Formula	Symmetry	Case	Functional	Remark	Surface energy σ [J/m2]
Ca<sub>2</sub>MgAg<sub>3</sub>	No. 164	(10-10) facet, 13.0 Å film	HSEsol	doubtful: it includes the strain energy of another functional's geometry	0.79
MgCd<sub>3</sub>HgTe<sub>5</sub>	No. 8	(010) facet, 4.6 Å film	PBEsol	-	0.23
Y<sub>3</sub>Ru<sub>2</sub>Ni	No. 123	(101) facet, 9.6 Å film	LDA	doubtful: it includes the strain energy of another functional's geometry	1.89
K<sub>3</sub>VO<sub>4</sub> (tripotassium vanadate)	No. 121	(100) facet, 13.9 Å film	r²SCAN	-	0.35
Au2CuSn4	C2/m	(110) surface, 7.7 Å film	PBEsol	-	0.74
YZrN<sub>2</sub>	No. 166	(11-20) facet, 13.2 Å film	PET-OMAD-S (machine-learned potential)	-	2.53
TiMoSn	No. 139	(110) facet, 6.7 Å film	r²SCAN	-	1.67
Ta<sub>3</sub>C<sub>2</sub>	No. 166	(11-20) facet, 10.9 Å film	PET-OMat-S (machine-learned potential)	-	3.20
ZrCo<sub>2</sub>As<sub>2</sub>	No. 129	(100) facet, 7.9 Å film	MACE-MPA-0 (machine-learned potential)	-	1.00
NiAsS	Pca21	(010) surface, 11.2 Å film	BEEF-vdW	doubtful: it includes the strain energy of another functional's geometry	0.64
TlSe-type In<sub>0.5</sub>Ga<sub>0.5</sub>Te	-	(100) facet, 4.1 Å film	HISS	doubtful: it includes the strain energy of another functional's geometry	0.22
NaAg2TlSe2	P-3m1	(11-20) surface, 6.7 Å film	WC	doubtful: it includes the strain energy of another functional's geometry	0.51
CsSnSbBr<sub>6</sub>	No. 149	(11-20) facet, 3.7 Å film	vdW-DF-cx	doubtful: it includes the strain energy of another functional's geometry	0.21
CsPO<sub>2</sub>H<sub>2</sub>	No. 62	(010) facet, 9.9 Å film	PBEsol	-	0.13
Pt5In	C2/m	(100) surface, 9.2 Å film	r²SCAN	-	1.44
KInS	No. 63	(001) facet, 6.0 Å film	r²SCAN	-	0.23